DFT results

| Compound | System | Theory | Result |
|---|---|---|---|
| second intermediate in the aqueous cleavage of the Si-O bond of Si(OSiH3)2(SiH3)-OSiH3 (a cluster model of silicon's native oxide) by HF with H3O⁺ | 3 further explicit waters, etchant at 1 mol/L, its parts already together, associative path; at this point: adduct | B3LYP-D4/C-PCM | silicon–oxygen separation along the bond to the leaving group 2.108 Å; Si–F distance to the incoming group 1.687 Å; bond angle between the newly attached and departing groups 179 degrees |
| third transition state in the aqueous cleavage of the Si-O bond of Si(OH)2-O in the ring Si(OH)2O(SiH2O)3 (a cluster model of SiO2) by acid hydrolysis with H3O⁺ | 3 further explicit waters, etchant at 1 mol/L, associative path; at this point: Si-O breaks and H transfer | B3LYP-D4/C-PCM | silicon–oxygen separation along the bond to the leaving group 2.022 Å; imaginary frequency magnitude 425 1/cm |
| transition state 2 for aqueous-phase rupture of the Si–O bond by H₂O with H2SO4 assistance in a SiF3-OSiH3 cluster representing SiO2 | 3 further explicit waters, etchant at 1 mol/L, its parts already together, associative path; at this point: H transfer | B3LYP-D4/C-PCM | silicon–oxygen separation along the bond to the leaving group 1.638 Å; imaginary frequency magnitude 227 1/cm |
| first transition state in the aqueous cleavage of the Si-O bond of SiF3-OH by water | 3 further explicit waters, in pure water, associative path; at this point: Si-O forms | B3LYP-D4/C-PCM | silicon–oxygen separation along the bond to the leaving group 1.577 Å; imaginary frequency magnitude 46 1/cm; forming Si–O bond distance 3.016 Å; angle between the forming bond and the leaving-group bond 83 degrees |
| second transition state in the aqueous cleavage of the Si-O bond of SiF3-OSi(OSiH3)3 (a cluster model of SiO2) by acid hydrolysis with H3O⁺ | 3 further explicit waters, etchant at 1 mol/L, associative path; at this point: H transfer | B3LYP-D4/C-PCM | silicon–oxygen separation along the bond to the leaving group 1.642 Å; imaginary frequency magnitude 536 1/cm |
| gas-phase reaction Si(CH3)3(OCH3) + B(OH)(OSiH3)2 → Si(CH3)3(OB(OSiH3)2) + CH3OH | second reactant: a molecular model of boron's hydroxyl; surface modeled: silica | ωB97X-D3(BJ) | d(Si–O) of the new bond in the first product 1.68 Å; first-product Mayer bond order for the newly created Si–O bond 1.01; Hirshfeld charge q(Si) at the first product's reaction site 0.46 e; r(H–O) for the bond formed in the second product 0.96 Å; Mayer bond index for the H-O bond formed in the second product 0.98 |
| TS1 (Si(OSiH3)(OH)2-OSiH3 + NH3, Si–O cleavage, SiO2 cluster model, aq.) | 3 further explicit waters, etchant at 1 mol/L, associative path; at this point: Si-N forms | B3LYP-D4/C-PCM | silicon–oxygen separation along the bond to the leaving group 1.667 Å; imaginary frequency magnitude 145 1/cm; forming Si–N bond distance 2.517 Å; angle between the forming bond and the leaving-group bond 178 degrees |
| second transition state in the aqueous cleavage of the Si-O bond of Si(CH=CH2)(OH)2-OSiH3 (a cluster model of a low-k film or a silane's monolayer) by HF with H3O⁺ | 3 further explicit waters, etchant at 1 mol/L, its parts already together, associative path; at this point: H transfer | B3LYP-D4/C-PCM | silicon–oxygen separation along the bond to the leaving group 1.856 Å; imaginary frequency magnitude 425 1/cm |
| second transition state in the aqueous cleavage of the Si-O bond of SiF3-OSi(NH2)3 (a cluster model of silicon oxynitride) by HF2⁻ | 3 further explicit waters, etchant at 1 mol/L, associative path; at this point: Si-F forms | B3LYP-D4/C-PCM | silicon–oxygen separation along the bond to the leaving group 1.705 Å; imaginary frequency magnitude 44 1/cm; forming Si–F bond distance 2.744 Å; angle between the forming bond and the leaving-group bond 84 degrees |
| the second intermediate in the aqueous cleavage of the Si-O bond of Si(OH)3-OCH3 (a cluster model of deposited SiO2) by HF | 3 further explicit waters, etchant at 1 mol/L, associative path; at this point: adduct | B3LYP-D4/C-PCM | silicon–oxygen separation along the bond to the leaving group 1.879 Å; Si–F distance to the incoming group 1.706 Å; bond angle between the newly attached and departing groups 179 degrees |
| complex between the products HF and Si(OH)(OSiH3)3 of the gas-phase reaction of H2O with SiF(OSiH3)3 | singlet; second reactant: a molecular model of a fluoride; surface modeled: silica | ωB97X-D3(BJ) | d(Si–O) for the bond formed by the reaction 1.66 Å; MBO(Si–O) for the bond formed during the reaction 1.18 |
| first transition state in the aqueous cleavage of the Si-O bond of Si(C3H7)(OH)2-OSiH3 (a cluster model of a low-k film or a silane's monolayer) by water | 3 further explicit waters, in pure water, associative path; at this point: Si-O forms and 2 H transfers | B3LYP-D4/C-PCM | silicon–oxygen separation along the bond to the leaving group 1.774 Å; imaginary frequency magnitude 705 1/cm; forming Si–O bond distance 1.845 Å; angle between the forming bond and the leaving-group bond 173 degrees |